1. RbB$_3$O$_5$ (space group P2$_1$2$_1$2$_1$, #19): r2SCAN+rVV10 formation energy per atom -2.6 eV/atom
2. GdTa$_4$C$_5$ (space group I4/m, #87): r²SCAN formation energy per atom -0.6 eV/atom
3. TbFeSi (space group P4/nmm, #129): GGA-PBE density 7.53 g/cc, ΔE vs. competing phases -42 meV/atom, density of states at the Fermi energy 0.99 per eV per atom
4. WOBr$_3$ (space group P4$_2$/mnm, #136): HSE computed minimum direct band gap 1.02 eV
5. L12 FeNi$_3$ (space group Pm$\bar{3}$m, #221): r²SCAN maximum atomic magnetic moment μ$_{max}$ 3.19 μB, saturation magnetization 1.43 T, absolute DOS spin polarization at E$_F$ 58 %, E(lowest non-FM order) − E(FM) 111 meV per magnetic atom [experimental value: ordered moment 3 μB (for Fe, ordered alloy, approximate value, neutron scattering), saturation magnetisation 1.265 T (Cu3Au (L1_2) type, ordered, 298 K)]
6. MgP$_2$ (space group Pa$\bar{3}$, #205): r²SCAN mean atomic volume 21 Å^3/atom
7. PbFCl-type EuBrF (space group P4/nmm, #129): r²SCAN (remark: the magnetic order is undecided) net magnetization 2.3 Bohr magnetons per atom
8. CuMn$_2$F$_6$ (space group C2/m, #12): r2SCAN+U density 4.35 g/cc, ΔE vs. competing phases 60 meV/atom
9. Sr2BiTe2 (space group Pmn21): r2SCAN+rVV10 net magnetization 0.0 Bohr magnetons per atom
10. La3Eu4Rh4Te5 (space group R-3m): GGA-PBE mean atomic volume 30 Å^3/atom
11. CsCl-type CaPd (space group Pm-3m): r²SCAN mean atomic volume 22 Å^3/atom
12. CdGaAlTe$_4$ (space group I$\bar{4}$, #82): r²SCAN density 5.19 g/cc, ΔE vs. competing phases 0 meV/atom, cohesion energy 2.90 eV/atom